DFT results

An oxygen-site vacancy neighboring an oxygen-site vacancy in tetragonal HfSiO4 (space group No. 141) (charge -1, spin 1/2, about C1 symmetry, nucleus: Si with 3 O at 1.68 to 1.70 Å, 2.75 Å from the atom with the most spin) was studied in PBEsol on HSE06 geometries (remark: this charge is never the stable one), where its net spin on the atom (in its Voronoi cell) equals 0.097 electrons.

Within PBEsol on r2SCAN geometries, a neutral molybdenum-site vacancy in tetragonal MoSi2 (space group No. 139) (remark: not checked against measurements; may not be converged with the cell's size) is found to have a formation energy (against bulk Mo) of 3.84 eV.

Within ωB97M-V//ωB97X-D3(BJ), I atom loss from gas-phase AlClI⁻ to give AlCl⁻ (remark: not checked against measurements) is found to have a dissociation energy at 0 K of 3.94 eV.

the formation of MoCl3 and CO2 from MoOCl3 and CO by gas-phase O-atom transfer was studied in PW6B95-D3(BJ)//ωB97X-D3(BJ) (remark: the same calculation in ωB97M-V missed its lab check on activation energies), where its activation enthalpy at 298 K (from separated reactants, quartet path) equals 234.7 kJ/mol.

The reaction Ru(dmbd)(CO)3 → C9H9O3Ru* + H* (by C-H scission; Ru(dmbd)(CO)3 = tricarbonyl(2,3-dimethylbutadiene)ruthenium) at a full inhibitor layer of ethanol (bound by EtOH → C2H5O* + ½ H2; 5.7 per nm²), less one molecule per cell, on clean Ru(0001) (1.57 nm² cell, gas at 10 Pa) was studied in transition-state theory on optB88-vdW//r2SCAN+rVV10 (remark: not checked against measurements; an unconfirmed saddle; assumes that the H is carried off; the inhibitors move aside, over an unknown barrier; with estimated vibrations), where its log10 of the net rate per site in s⁻¹, ignoring competing reactions (150 °C) equals -14.3, its log10 of the net rate per site in s⁻¹, ignoring competing reactions (250 °C) equals -12.1 and its log10 of the net rate per site in s⁻¹, ignoring competing reactions (350 °C) equals -10.6.

Within r²SCAN, an As dangling bond (backed by two Ga and one As) with added H near the interface of Al2O3 on As-terminated GaAs(001) (1.2 Å into the GaAs from interface 2, the lower As-terminated (001) face of GaAs against Al2O3) (remark: one site in one model; this method missed its lab check) is found to have a As-H bond length (charge state 0) of 1.514 Å, a harmonic As-H stretch wavenumber (charge state 0) of 2173 cm-1, an anharmonic As-H stretch wavenumber (charge state 0) of 2108 cm-1, a harmonic As-D stretch wavenumber (charge state 0) of 1547 cm-1 and an anharmonic As-D stretch wavenumber (charge state 0) of 1514 cm-1.

A freestanding [001]-oriented nanowire, 0.48 nm in diameter, of orthorhombic Ni2Si (space group No. 62) (12 atoms per repeat, as Ni8Si4, 300 K, current along the wire) was studied in PBEsol on rescaled r2SCAN geometries (remark: not checked against measurements; functionals differ widely on its moments; its moments gain little, and may vanish with more k-points), where its ballistic conductance equals 2.16 G₀, its ballistic conductance per cross-sectional area equals 0.919 ×10¹⁵ S/m², its ratio to the bulk's ballistic conductance per area equals 1.50 and its ratio to the bulk's conductivity (at the same constant relaxation time) equals 1.24.

a Si dangling bond (backed by three O) near the interface of nitrided SiO2 on Si0.75Ge0.25(110) strained to Si (6.1 Å into the amorphous SiO2 from interface 1) was studied in HSE06 (remark: one site in one model), where its net spin moment (charge state 0) equals 1 μB, its length of the Si atom's shortest bond, to O (charge state 0) equals 1.62 Å, its intrinsic atomic orbital (IAO) charge of the Si atom (charge state 0) equals 1.38 e and its largest Hirshfeld spin of one atom, on Si (charge state 0) equals 0.68 μB.

An Al atom (in C2H6AlO3; bonded to O and C, and to 3 O of the surface) of the adsorbed product of the step O-AlMe2* + O3 → O-AlMe(OOOMe)* (earlier: AlMe3 monomer binds at O-H and loses Me as CH4) on hydroxylated α-Al2O3(0001), with 15.3 bridging OH per nm² (coverage 0.73 per nm²) was studied in PBEsol ΔSCF on r2SCAN+rVV10 geometries (remark: its lab check passed, but had no case like this; its calibration, in a metal, may not carry over; the product may have lower forms), where its core-level Al 2p3/2 binding energy (from the vacuum level of the adsorbate-free surface, calibrated to one measured line) equals 77.27 eV.

Within r2SCAN+rVV10//rev-vdW-DF2, NH2 adsorbed on Al/Sc-terminated Al3Sc(111) (remark: the same calculation in rev-vdW-DF2 missed its lab check) is found to have a formation energy (against NH3(g) and H2(g)) of -1.10 eV.

Within r2SCAN-D4//ωB97X-D3(BJ), SiH2I2 + CH3OH → SiH2IOCH3 + HI (gas-phase protonolysis) is found to have a reaction enthalpy at 298 K of -28.3 kJ/mol.

Within r²SCAN, scandium replacing silicon in 4H-SiC (on the quasi-cubic site of Si, net spin 1 μB at charge 0 and 0 μB at charge -1) is found to have a mass-weighted displacement ΔQ between the charge states (0/-1) of 0.89 amu^½ Å and a largest displacement of an atom between the charge states (0/-1) of 0.11 Å.

A Ga atom (bonded to 4 O; 2.73 Å from the defect) (the lower in coupling of 2 such) at an O vacancy holding two H (charge +2; as one H on metal and a hydroxyl; the missing O was bonded to 1 Ga and 3 Zn; nearest metals Ga at 1.7 Å, Zn at 2.0 Å, Zn at 2.1 Å, Zn at 2.4 Å and Ga at 3.3 Å) in a-InGaZnO (In:Ga:Zn = 1:3:6) was studied in r²SCAN (remark: such values missed their lab check; a learned potential made the glass; includes a lasting rearrangement of the glass; the sign means little, as η is near 1), where its quadrupole coupling C_Q of ⁷¹Ga equals 10.9 MHz and its field-gradient asymmetry η equals 0.91.

The band of the rock of CH2 bonded to C and N (mixed with the rock of CH3 bonded to C; the higher in wavenumber of 2 such; one mode per cell) at the reacting site after the step N-H* + Hf(NEtMe)4 → N-Hf(NEtMe)3* + HNEtMe on (0001) surface of β-Si3N4 bearing 6.0 NH2 and 6.0 NH per square nanometer (1.5 nm² cell) was studied in PBEsol (remark: not checked against measurements; the product may have lower forms; rough, from few k-points), where its infrared intensity (per cell, summed over both in-plane directions) equals 15 km/mol.

H interstitial near the amorphous Al2O3/amorphous SiO2 interface (2.5 Å into the amorphous Al2O3 from interface 2, bonded to 1 O at charge +1, bonded to 2 Al at charge -1) was studied in HSE06 (remark: one site in one model; a metastable level; this method missed its lab check), where its transition level above valence band of amorphous Al2O3 (0/-1) equals 2.09 eV, its transition level below conduction band of amorphous Al2O3 (0/-1) equals 3.35 eV, its transition level above valence band of amorphous SiO2 (0/-1) equals 2.57 eV and its transition level below conduction band of amorphous SiO2 (0/-1) equals 4.90 eV.

Within RPBE ΔSCF on r2SCAN+rVV10 geometries, an O atom (in CH2O; bonded to C, and to 2 Mo of the surface) of the adsorbed product of the step OMe* → H2C=O* + H* (earlier: OMe is adsorbed alone) on clean Mo(110) (coverage 0.89 per nm²) (remark: the product may have lower forms) is found to have a core-level O 1s binding energy (from the Fermi level, calibrated to one measured line) of 531.26 eV.

Within r²SCAN, La on Hf's site in a stack of monoclinic HfO2(001) between Ti3AlC(001) electrodes (5.3 Å from the electrode's outer plane at interface 1, in the monoclinic HfO2, at a site bonded to 7 O, 7.5×10¹³ per cm²) (remark: one site in one model) is found to have a charge state at the electrode's Fermi level of -1 e, a number of Bader electrons that the electrode gains from the defect of -0.22, a Bader charge of the La atom of 2.14 e and a length of the La atom's shortest bond, to O of 2.24 Å.

the gas-phase dissociative ionization e⁻ + SnMe2(NH2)2 → SnMe2(NH2)⁺ + NH2 + 2 e⁻ was studied in ωB97M-V//ωB97X-D3(BJ) (remark: not checked against measurements), where its thermochemical threshold energy at 0 K equals 9.41 eV.

Y/V co-doped tetragonal ZrO2 (P42/nmc) with 3.12% Y and 3.12% V on the cation sites (stress-free, one quasi-random Zr30YVO64 cell) was studied in PBEsol (remark: not checked against measurements), where its calculated band gap (counting any defect levels) equals 2.65 eV.

the Σ19 (331)[1-10] symmetric tilt grain boundary in rock-salt MgO was studied in RPA (remark: not checked against measurements; a coarse k-mesh), where its grain boundary energy equals 2.346 J/m².

an isolated pair of neutral S and Os atoms (lowest electronic state found, relative to the separate atoms) was studied in scalar-relativistic CCSD(T) (remark: not checked against measurements), where its interaction energy (0.9 Å apart) equals 203.1 eV.

C15 TaV2 (r2SCAN structure) was studied in LAK + Boltzmann transport with a constant mean free path (remark: the same calculation in r2SCAN missed its lab check), where its ordinary weak-field Hall coefficient at 295 K (negative if electron-like) equals 2.94 ×10⁻¹⁰ m³/C.

the gas-phase dissociative electron attachment e⁻ + Ge(NMe2) → Ge⁻ + NMe2 was studied in B2GP-PLYP-D3(BJ)//ωB97X-D3(BJ) (remark: not checked against measurements), where its thermochemical threshold energy at 0 K equals 2.11 eV.

A Hf atom (bonded to 4 O) of gaseous tetraethoxohafnium (Hf(OEt)4) (isolated molecule) was studied in HSE06 ΔSCF on r2SCAN+rVV10 geometries (remark: its lab check passed, but lacked some of these elements; its calibration, in a metal, may not carry over; less sure for a transition metal in a compound), where its core-level Hf 4f7/2 binding energy (from the vacuum level, calibrated to one measured line) equals 21.37 eV.